{"formula": "antiphase boundary on (0 0 1) with displacement vector 1/2[1 0 0] in fluorite AuAl2", "xc": "r²SCAN", "remark": "not checked against measurements", "excess energy per unit area of the APB [J/m2]": 0.705}
{"formula": "the antiphase boundary on (0 0 1) with displacement vector 1/2[1 -1 0] in L12 Al3Lu", "xc": "PBEsol", "remark": "not checked against measurements", "excess energy per unit area of the APB [J/m2]": 0.397}